Computed values

LAK run on orthorhombic TaPd3Si5 in Imm2, orthorhombic (remark: doubtful: it includes the strain energy of another functional's geometry) finished: formation energy = 0.08 eV/atom